Calculated properties

Q: What does HSE06 hybrid DFT give for H_S in 2H-tungsten disulphide?
A: The d_min(H–W), q = +1 is 2.06 Å and the magnitude of the H displacement from its lattice site for defect charge +1 is 0.52 Å.

Task: estimate the HSE06 hybrid DFT result for H_i in 2H-tungsten diselenide.
Answer: d_min(H–W), q = 0 1.83 Å